Calculated properties

| crystal | symmetry | system | functional | result |
|---|---|---|---|---|
| C₂₂H₁₂N₂O₂S | #2 | at p = 1 GPa | SCC-DFTB+LJ (tight binding) | calculated VBM–CBM gap 1.53 eV |
| Mn3Cu2Ag3 | Immm | on the lattice of Mn3Cu2Zn3 | PBEsol+DMFT | largest persistent d-electron local moment in the paramagnet 3.711 μB; largest unscreened (instantaneous) d-shell local moment 3.814 μB |
| Hf₆GaAl | #187 | - | MACE-MPA-0 (machine-learned potential) | elastic constant C44 52.38 GPa; ν (Hill average) 0.337; longitudinal wave velocity of the polycrystalline aggregate 3.755 km s⁻¹; isotropic aggregate V_S 1.864 km s⁻¹; elastic-constant Debye temperature T_D 228.5 K |
| Mg₂Zn₂SSe₃ | #113 | - | WC | median of the energy distribution of optical transitions 5.593 eV |